We ran DFT-HSE06 on Cd3Mg3Se2Te4 (Cm) and found that its formation energy per atom is -0.88 eV per atom.

When Co2Ir2Mn3Pt (Fmm2) is calculated with DFT-HSE06 (remark: not the ground state; doubtful: it includes the strain energy of another functional's geometry), the formation energy per atom is -0.12 eV per atom.

We ran GAM on Cu3LuO12V4 (Im-3) (remark: doubtful: it includes the strain energy of another functional's geometry) and found that its formation energy per atom is -1.58 eV per atom.

We ran PET-MAD-S 1.6 (machine-learned potential) on NSc2Sn (P63/mmc) and found that its formation energy per atom is -1.42 eV per atom.

We ran DFT-HSE06 on BaNiO2 (P3121) and found that its formation energy per atom is -2.04 eV per atom.

We ran DFT-r2SCAN on Co3Pb2Al (I4/mmm) (remark: doubtful: it includes the strain energy of another functional's geometry) and found that its formation energy per atom is 0.39 eV per atom.

When GeNO2Sc (Imma) is calculated with DFT-r2SCAN, the formation energy per atom is -1.89 eV per atom.

We ran SCAN on AuPd (Fd-3m) (remark: doubtful: it includes the strain energy of another functional's geometry) and found that its formation energy per atom is -0.08 eV per atom.

When Ge3HfRu4 (Pmmm) is calculated with PET-MAD-S 1.6 (machine-learned potential), the formation energy per atom is -0.39 eV per atom.

We ran LAK on ordered In0.25Al0.75As0.5P0.5 (Pm) and found that its formation energy per atom is -0.60 eV per atom.

We ran mBEEF on AuO2Sr (P4/mmm) and found that its formation energy per atom is -1.62 eV per atom.

When MoS4Se2Ti2 (P-3m1) is calculated with MS1 (remark: doubtful: it includes the strain energy of another functional's geometry), the formation energy per atom is -0.99 eV per atom.